Computed values

Cu substituting for B in w-BN (P63mc) (1 in 24) was studied in PBEsol, where its energy of substitution equals 8.16 eV.